Calculated properties

hexagonal MoP, -2% isotropic strain within the (0001) plane
functional: DFT (PBE)
lattice constant a: 3.178 Å
lattice constant c: 3.238 Å
density: 7.441 g/cm³
mean distance to the nearest neighbour: 2.447 Å
shortest distance from Mo to its first shell of neighbours: 2.447 Å
longest distance from Mo to its first shell of neighbours: 2.447 Å
expt.: unstrained MoP (P-6m2): density = 7.34 g/cm³; unstrained MoP (hP2, P-6m2): a = 3.23 Å

Al$_3$GaO$_{12}$Zn$_6$ (Cm), +1% isotropic strain within the (001) plane
functional: DFT (r2SCAN)
lattice constant a: 28.02 Å
lattice constant b: 3.160 Å
lattice constant c: 5.358 Å
density: 5.157 g/cm³
mean distance to the nearest neighbour: 1.931 Å
shortest distance from Al to its first shell of neighbours: 1.759 Å

CoNiRu (P2$_1$/m), +1.5% isotropic strain within the (100) plane
functional: DFT (PBEsol)
lattice constant a: 4.303 Å
lattice constant b: 2.594 Å
lattice constant c: 6.265 Å
density: 10.39 g/cm³
mean distance to the nearest neighbour: 2.487 Å
shortest distance from Co to its first shell of neighbours: 2.487 Å

CrNiTe$_2$ (P-3m1), -3% strain applied along the [11-20] axis
functional: DFT (PBEsol)
lattice constant a: 3.936 Å
lattice constant c: 5.692 Å
density: 8.112 g/cm³
mean distance to the nearest neighbour: 2.637 Å
shortest distance from Cr to its first shell of neighbours: 2.686 Å
longest distance from Cr to its first shell of neighbours: 2.846 Å